VNi3 (P63/mmc), (10-10) surface, 8.5 Å film | DFT-LDA | electronic density of states near the Fermi level (within about 0.2 eV) 0.754 states/eV per atom